Within DFT (r2SCAN), distorted 1T-niobium ditelluride is found to have a hyperbolic bandwidth of 0.00 eV, a CIELAB chroma C*ab of 1, a CIELAB lightness of 71, a CIELAB a* of 0.00, a CIE 1976 colour parameter b* of -1 and a lowest of the three principal plasma energies of 1.22 eV.